* monoclinic hafnium(IV) oxide (space group P2_1/c), carbon interstitial defect, overall spin moment 0 μB when the defect charge is +4, 1 μB when it is +3, metastable arrangement when it is +3: DD-r2SCAN (remark: one charge is never the lowest (negative U); such values missed their lab check) vertical absorption energy for exciting an electron from the defect at charge +3 to the conduction band 2.90 eV